{"compound": "a single Ti adatom on Ag(100)", "method": "r2SCAN+rVV10", "distance to the nearest Ag atom (at the easiest hop's saddle) [Å]": 2.65, "height above the clean surface's outermost atom (at the easiest hop's saddle) [Å]": 2.04, "Bader charge (at the easiest hop's saddle) [e]": 0.75, "magnitude of its Hirshfeld spin moment (at the easiest hop's saddle) [μB]": 2.56}